Relaxed structures from a DFT study of Al(C2H5)3 adsorbed on Al-terminated Al3Ta(110) precovered with 15.1 F per nm²

They can include metastable forms and reference structures, such as a clean host or a free molecule. Learned potentials proposed many of the starting structures, and made any amorphous part.

A slab (Al66F21Ta18), relaxed in rev-vdW-DF2 with the first 48 atoms held:
105
Lattice="10.8783 0 0 -2.7196 12.8247 0 0 0 30" pbc="T T F"
Al 1.36 2.138 6
Al 4.079 2.138 6
Al 6.799 2.138 6
Al 9.518 2.138 6
Al -1.36 6.412 6
Al 1.36 6.412 6
Al 4.079 6.412 6
Al 6.799 6.412 6
Al -1.36 10.687 6
Al 1.36 10.687 6
Al 4.079 10.687 6
Al 6.799 10.687 6
Al 0 0 7.36
Ta 2.72 0 7.36
Al 5.439 0 7.36
Ta 8.159 0 7.36
Ta 0 4.275 7.36
Al 2.72 4.275 7.36
Ta 5.439 4.275 7.36
Al 8.159 4.275 7.36
Al 0 8.55 7.36
Ta 2.72 8.55 7.36
Al 5.439 8.55 7.36
Ta 8.159 8.55 7.36
Al 1.36 2.138 8.72
Al 4.079 2.138 8.72
Al 6.799 2.138 8.72
Al 9.518 2.138 8.72
Al -1.36 6.412 8.72
Al 1.36 6.412 8.72
Al 4.079 6.412 8.72
Al 6.799 6.412 8.72
Al -1.36 10.687 8.72
Al 1.36 10.687 8.72
Al 4.079 10.687 8.72
Al 6.799 10.687 8.72
Ta 0 0 10.079
Al 2.72 0 10.079
Ta 5.439 0 10.079
Al 8.159 0 10.079
Al 0 4.275 10.079
Ta 2.72 4.275 10.079
Al 5.439 4.275 10.079
Ta 8.159 4.275 10.079
Ta 0 8.55 10.079
Al 2.72 8.55 10.079
Ta 5.439 8.55 10.079
Al 8.159 8.55 10.079
Al 6.798 2.138 11.448
Al 1.338 6.394 11.422
Al 1.368 10.668 11.446
Al 1.365 2.112 11.475
Al 4.099 2.096 11.454
Al 9.508 2.163 11.517
Al 4.063 6.358 11.498
Al -1.373 10.685 11.48
Al 6.795 10.721 11.476
Al 6.805 6.415 11.575
Al 9.495 6.446 11.563
Al 4.084 10.685 11.629
Ta 8.176 0.08 12.707
Ta 5.452 4.217 12.716
Ta 0.001 4.293 12.705
Ta 8.176 8.621 12.681
Ta -0.036 12.767 12.735
Al 2.71 4.198 12.811
Al 0.045 8.462 12.803
Ta 2.694 8.462 12.78
Al 5.337 8.463 12.83
Al 10.846 0.003 12.853
Al 8.16 4.258 12.919
Al 2.734 12.742 12.93
F 6.601 8.935 14.086
Al 3.859 1.997 14.212
Al 6.689 2.16 14.204
Al 1.29 6.338 14.17
Al 1.276 10.709 14.203
F 0.519 2.866 14.31
F -1.768 9.341 14.424
F 4.603 5.177 14.65
Al -1.357 11.194 14.828
Al 6.11 11.409 14.822
Al 3.873 6.914 14.929
Al 1.289 1.332 14.956
Al -1.11 5.305 15.048
Al 3.56 9.571 15.043
Al 9.042 1.16 15.081
Al 6.543 5.443 15.078
F 8.19 6.232 15.245
F 5.28 1.783 15.357
F -0.053 6.744 15.416
F 5.67 7.004 15.479
F 7.78 11.036 15.461
F 2.456 6.016 15.609
F 0.071 10.398 15.61
F 2.534 10.896 15.638
F 2.674 2.264 15.651
F 7.864 2.348 15.658
F 5.095 10.233 15.711
F -0.298 1.42 15.939
F -1.175 12.625 15.995
F 3.604 8.233 16.25
F 5.932 12.62 16.22
F 9.829 4.34 16.408
F 6.455 4.551 16.482
